Compound  Symmetry  Case  Method  Remark  Computed Kane energy at the minimum direct band gap [eV]
MgMnTe$_2$  P$\bar{4}$m2  gap: HSE06, wavelength: 589, thickness: 500  r²SCAN+rVV10  -  0.02
Na$_2$CdS$_2$  P3m1  gap: HSE06, wavelength: 589, thickness: 500  r²SCAN  -  1.76
Rb$_4$MgCl$_6$  R$\bar{3}$c  gap: HSE06, wavelength: 589, thickness: 500  r²SCAN+rVV10  -  3.87
BaSiP$_2$  C2/c  gap: HSE06, wavelength: 589, thickness: 500  r²SCAN  -  0.00
MgBeSe2  I-42d  gap: HSE06, wavelength: 589, thickness: 500  r²SCAN  -  0.00
La$_2$N$_2$S  C2/c  gap: HSE06, wavelength: 589, thickness: 500  r²SCAN+rVV10  -  0.05
LiMgAlF6  P321  gap: HSE06, wavelength: 589, thickness: 500  r²SCAN  -  1.91
BaSn$_3$O$_4$  P$\bar{6}$2c  gap: G0W0, wavelength: 589, thickness: 500  r²SCAN+rVV10  -  2.65
Cu$_2$GaAlTe$_4$  I$\bar{4}$  gap: HSE06, wavelength: 589, thickness: 500  r²SCAN+rVV10  -  2.49
Cs$_2$BaP$_2$O$_7$  P2$_1$/c  gap: G0W0, wavelength: 589, thickness: 500  r²SCAN+rVV10  -  0.00
calcium magnesium nitride (CaMg$_2$N$_2$)  P$\bar{3}$m1  gap: HSE06, wavelength: 589, thickness: 500  r²SCAN  -  4.03
SrPbLa8Si6O26  P3  gap: HSE06, wavelength: 589, thickness: 500  r²SCAN  -  0.04
yttrium orthovanadate (YVO$_4$)  I4$_1$/amd  gap: HSE06, wavelength: 589, thickness: 500  r²SCAN  -  0.00
potassium metatitanate (K$_2$TiO$_3$)  Cmcm  gap: HSE06, wavelength: 589, thickness: 500  r²SCAN  -  0.42
In$_2$SiS$_3$  P$\bar{1}$  gap: G0W0, wavelength: 589, thickness: 500  r²SCAN  -  0.22
CsSm$_2$CuSe$_4$  Cmcm  gap: HSE06, wavelength: 589, thickness: 500  r²SCAN  4f levels left out  0.00